Calculated properties

MS2 run on Hf₈C₃N₃ [Cm, #8], Cm order with 67% unlike pairs (remark: doubtful: it includes the strain energy of another functional's geometry) finished: energy relative to the C2/m order with 33% unlike pairs = -19.38 meV/atom
optB88-vdW run on Mo₂WN₃ [Cm, #8] (remark: doubtful: it includes the strain energy of another functional's geometry) finished: energy relative to the C2/m order with 33% unlike pairs = 0.150 meV/atom
DFT (LDA) run on Al₃In₂Sc₃N₈ [Cm, #8], Cm order with 50% unlike pairs (remark: doubtful: it includes the strain energy of another functional's geometry) finished: energy relative to the C2/m order with 33% unlike pairs = -0.101 meV/atom
PET-OMat-S (machine-learned potential) run on Nb₅Ta₂C₇ [C2/m, #12], C2/m order with 48% unlike pairs finished: energy relative to the C2/m order with 33% unlike pairs = -1.027 meV/atom